DFT results

CuAgCdSnSe4 [C2]
functional: r2SCAN-L
formation energy referenced to the I-42m phases of Cu2CdSnSe4 and Ag2CdSnSe4: -1.004 meV/atom